DFT results

We ran HSE06 hybrid DFT on SrCa₂Te₃ in C2/c and found that its crystallographic density Dx is 4.457 g/cm³, its mean nearest-neighbour (NN) spacing is 3.204 Å, its a is 7.948 Å, its lattice parameter b is 13.78 Å, its c is 7.945 Å and its β (conventional cell) is 109.4 degrees. When La₂Ir₂Ag in Cmmm is calculated with DFT (PBEsol), the crystallographic density Dx is 11.04 g/cm³, the mean nearest-neighbour (NN) spacing is 2.795 Å, the a is 4.058 Å, the lattice parameter b is 14.44 Å, the c is 3.955 Å and the average distance from the Ir site to its 9 nearest neighbors is 2.914 Å. When MnSi2 (tetragonal) is measured, the density is 5.24 g/cm³. When manganese disilicide in Fm3̄m is calculated with r2SCAN meta-GGA, the crystallographic density Dx is 4.373 g/cm³, the mean nearest-neighbour (NN) spacing is 2.393 Å, the a is 5.526 Å and the average distance from the Mn site to its 8 nearest neighbors is 2.393 Å. We ran DFT (PBEsol) on IrMn₇ in Fm3̄m (uniaxially strained by +1% along [001]) and found that its crystallographic density Dx is 10.94 g/cm³, its mean nearest-neighbour (NN) spacing is 2.481 Å, its shortest Ir–neighbor distance in the first coordination shell is 2.481 Å, its largest Ir–ligand distance in the first coordination shell is 2.498 Å and its average transverse strain is -0.344 %. When CuCaAlSe₃ in Cm is calculated with HSE06 hybrid DFT, the crystallographic density Dx is 3.943 g/cm³, the mean nearest-neighbour (NN) spacing is 2.463 Å, the a is 13.83 Å, the lattice parameter b is 4.110 Å, the c is 6.001 Å and the β (conventional cell) is 114.8 degrees. We ran HSE06 hybrid DFT on BaSrY2O5 in P-1 (P-1 order with 100% unlike pairs) and found that its crystallographic density Dx is 5.373 g/cm³, its mean nearest-neighbour (NN) spacing is 2.314 Å, its a is 6.456 Å, its lattice parameter b is 6.510 Å and its c is 8.182 Å. We ran DFT (PBEsol) on ordered LuIn₀.₅Ga₀.₅ in P4/mmm and found that its crystallographic density Dx is 10.05 g/cm³, its mean nearest-neighbour (NN) spacing is 3.038 Å, its a is 3.328 Å, its c is 7.974 Å and its average distance from the Lu site to its 14 nearest neighbors is 3.284 Å. We ran r2SCAN meta-GGA on Ga₅AlAs₂Sb₄ in C2 and found that its crystallographic density Dx is 5.234 g/cm³, its mean nearest-neighbour (NN) spacing is 2.536 Å, its a is 17.91 Å, its lattice parameter b is 5.992 Å, its c is 5.985 Å and its β (conventional cell) is 90.03 degrees. We ran r2SCAN meta-GGA on Na₂InFeO₄ in P2/m and found that its crystallographic density Dx is 5.079 g/cm³, its mean nearest-neighbour (NN) spacing is 2.166 Å, its a is 5.431 Å, its lattice parameter b is 3.147 Å, its c is 5.667 Å and its β (conventional cell) is 108.7 degrees. When Fe₆SiC₂F₆ in P3̄1m is calculated with r²SCAN+rVV10, the crystallographic density Dx is 4.861 g/cm³, the mean nearest-neighbour (NN) spacing is 2.052 Å, the a is 5.377 Å, the c is 6.838 Å and the average distance from the Fe site to its 6 nearest neighbors is 2.152 Å. We ran r2SCAN meta-GGA on Ba₂Zn₂As₂O in I4/mmm and found that its crystallographic density Dx is 5.797 g/cm³, its mean nearest-neighbour (NN) spacing is 2.507 Å, its a is 4.438 Å, its c is 16.61 Å and its average distance from the Zn site to its 2 nearest neighbors is 2.219 Å. When PbOsF₆ in R3̄m is calculated with DFT (PBEsol), the crystallographic density Dx is 7.778 g/cm³, the mean nearest-neighbour (NN) spacing is 2.037 Å, the a is 7.284 Å, the c is 7.129 Å and the average distance from the Pb site to its 12 nearest neighbors is 2.739 Å.